[r2SCAN, from the optical spectrum] lithium magnesium gallium oxide LiMgGa10O16 (space group C222_1, orthorhombic), wavelength: 633, thickness: 10: intraband plasma energy ħω_p = 2.61 eV
[DFT (r2SCAN)] SnP (space group I4mm): ρph(300 K) along the best-conducting direction (r2SCAN) = 6.00 μΩ-cm, ratio of the largest to the smallest principal resistivity calculated with r2SCAN = 8.05, Ziman resistivity ρe-ph at T = 77 K (r²SCAN) = 1.07 μΩ-cm, temperature coefficient of resistivity (TCR) due to electron-phonon scattering at 300 K, calculated with r2SCAN = 0.377 % per K, r2SCAN Drude scattering time τ at 300 K = 10.6 fs, plasma energy ħω_p (r2SCAN) = 7.39 eV
[DFT-PBEsol] hafnium titanium molybdenum carbide HfTiMoC3 (space group R-3m, rhombohedral): mean atomic volume = 11 Å³ per atom
[DFT (r2SCAN)] tantalum germanide Ta3Ge (space group Cmcm, orthorhombic): mean atomic volume = 17 Å³ per atom
[DFT (r2SCAN)] Ba4Bi2Cd2O10(O2) (space group P1): ΔEf = -1.8 eV per atom
[strained cells' levels (r2SCAN, without spin-orbit coupling)] NaYSnTe3 (space group C2/m), temperature: 600, bands: hse06, carriers: holes, doping: 19: deformation potential E_def of the valence band = 3.5 eV
[Boltzmann equation in r2SCAN, with Si's mass set to 72.6] ZnSi5As2 (space group P-4m2, tetragonal), temperature: 300, mass of: Si, mass: 72.6: wave-like tunneling fraction of the lattice thermal conductivity at 300 K from the Boltzmann transport equation in r2SCAN with the mass of one element altered = 0.30 %, r2SCAN BTE 4ph share of heat-carrying phonon scattering at T = 300 K with mass substitution on one element = 7.9 %, phonon MFP at 50% κL accumulation at 300 K from the r2SCAN BTE with the atomic mass of one element modified = 177.0 nm, lattice thermal conductivity along the a axis at 300 K from the Boltzmann transport equation in r2SCAN with the atomic mass of one element changed = 35.02 W/mK, b-axis lattice thermal conductivity at 300 K (BTE, r2SCAN) with the atomic mass of one element changed = 35.02 W/mK, phonon thermal conductivity in the c direction at 300 K from the BTE with r2SCAN force constants and one element assigned a different mass = 22.59 W/mK
[hybrid DFT (HSE06)] Cs2CdSe2O6 (space group R-3m, rhombohedral): total magnetic moment per atom = 0.0 Bohr magnetons per atom